h-boron nitride (P6$_3$/mmc), H interstitial paired with a Mg substitutional on B, at the measured lattice, charge 0, Cs symmetry, local vibrational mode: the only one, mainly a stretch of N-H by r2SCAN -> share of the mode's kinetic energy (on the defect's H) 0.93, share of the mode's kinetic energy (on an N 1.02 Å from the defect's H) 0.07, angle of the motion from the c axis (for the defect's H) 64 degrees